First-principles data

crystal  symmetry  system  observed  theory  remark  result
BaCoZnAl  R3m  -  -  DFT (PBEsol)  -  density of states within about 0.2 eV of the Fermi level 0.792 states/eV per atom; mean Fermi velocity 3.202 10⁵ m/s
ordered W0.75Mo0.25O3  I4mm  +1% isotropic strain within the (110) plane  -  hybrid DFT (HSE06)  -  strain normal to the (110) plane -0.744 %
Ag12CuAu  Cmmm  uniaxially strained by -1% along [100]  -  EAM (force field)  -  energy relative to the unstrained cell 0.262 meV/atom; uniaxial stress, positive in tension -0.499 GPa
In3Al3Sb2As4  P3m1  -  -  MACE-MPA-0 (machine-learned potential)  -  lowest optical phonon at the zone centre (negative if imaginary) 27.75 cm⁻¹
La4Al3InO12  P-1  -  -  hybrid DFT (HSE06)  -  computed band gap 5.80 eV
Bi3CuSiSe7  P63  -  -  WC  doubtful: it includes the strain energy of another functional's geometry  energy of formation -0.33 eV per atom
Ta5WRu4  P4/mmm  -  -  PET-OMat-S (machine-learned potential)  -  volume 16.2 Å³ per atom
CsRb3Gd4Se8  R-3m  -  -  PBEsol+SOC  -  largest spin moment on one atom 6.732 μB; largest orbital moment on one atom, in size 0.046 μB
Hg4BeSe2Te3  R3m  -  -  MACE-MPA-0 (machine-learned potential)  -  elastic constant C11 36.62 GPa; elastic constant C12 53.27 GPa; elastic constant C13 25.56 GPa; elastic constant C33 83.72 GPa; elastic constant C44 13.37 GPa
sodium octafluorotantalate  C2/c  at 8 GPa  -  DFT (PBEsol)  -  computed band gap 5.29 eV
RbAuSe  Cmcm  +1% isotropic strain within the (001) plane  -  PET-OMAD-S+D3(BJ) (machine-learned potential)  -  energy relative to the unstrained cell 0.779 meV/atom; mean in-plane stress, positive in tension 0.438 GPa
CaCu2O3  Cmmm  -  -  mTASK  -  density of states within about 0.2 eV of the Fermi level 0.306 states/eV per atom
Rb2PdS2  Cmc21  -  -  DFT (r2SCAN)  -  computed band gap 1.33 eV
La3RhS2  I4/mmm  -  -  DFT (r2SCAN)  doubtful  density of states within about 0.2 eV of the Fermi level 0.788 states/eV per atom
Ag3CuS2  I41/a  -0.8% biaxial strain in the (001) plane  -  hybrid DFT (HSE06)  doubtful  extinction coefficient at 589 nm 0.137
YZn2O6  P-31m  -  -  DFT (r2SCAN)  -  extinction coefficient at 589 nm 2.778; extinction coefficient at 193 nm 0.134
Ga2STe2  Imm2  -1.5% biaxial strain in the (100) plane  -  PET-OMAD-S+D3(BJ) (machine-learned potential)  -  energy relative to the unstrained cell 3.503 meV/atom; mean in-plane stress, positive in tension -1.472 GPa
PbZn2SeTe2  P3m1  -  -  DFT (r2SCAN)  -  lattice constant a 4.244 Å; lattice constant c 12.02 Å; density 5.955 g/cm³; mean distance to the nearest neighbour 2.665 Å
Pb2STe  Pmc21  -  -  AM05  -  computed smallest direct gap 1.468 eV
Sr3MgO4  Pm-3m  -  -  DFT (r2SCAN)  -  bulk modulus 103 GPa
Sn2Pb2SSeTe2  R3m  -  -  DFT (PBEsol)  -  computed band gap 0.00 eV
alpha-Fe2O3  R-3c  -  band gap = 2.2 eV (α, pure)  DFT (PBEsol)  -  computed band gap 0.00 eV
n = 2 Ruddlesden–Popper Sr3Ti2O7  -  -  -  hybrid DFT (HSE06)  -  computed smallest direct gap 3.735 eV
TiTaRe3  Fmm2  -3.6% isotropic strain within the (001) plane  -  DFT (r2SCAN)  -  longest distance from Ta to its first shell of neighbours 2.772 Å; strain normal to the (001) plane 3.309 %